Simulation summary

We ran GGA-PBEsol on Pd12Sn3Sb (Fmm2) and found that its density is 11.59 g/cm3, its mean nearest-neighbor separation is 2.768 Å, its a-axis length is 9.189 Å, its b is 11.41 Å, its lattice parameter c is 9.591 Å and its average Pd-site bond length (12 nearest neighbors) is 2.814 Å.

We ran r2SCAN meta-GGA on Ru5Ni3 (Cmmm) and found that its density is 11.30 g/cm3, its mean nearest-neighbor separation is 2.589 Å, its a-axis length is 7.343 Å, its b is 7.393 Å, its lattice parameter c is 3.689 Å and its average Ru-site bond length (12 nearest neighbors) is 2.606 Å.

When Sb8SeS5 (C2/m) is calculated with r2SCAN+D3(BJ), the density is 5.414 g/cm3, the mean nearest-neighbor separation is 2.770 Å, the a-axis length is 26.54 Å, the b is 4.035 Å, the lattice parameter c is 6.974 Å and the conventional unit cell angle β is 94.86 °.

We ran HSE06 hybrid DFT on Zn5HgS4Se2 (P3m1) and found that its density is 5.121 g/cm3, its mean nearest-neighbor separation is 2.382 Å, its a-axis length is 3.952 Å, its lattice parameter c is 19.51 Å and its average Zn-site bond length (4 nearest neighbors) is 2.404 Å.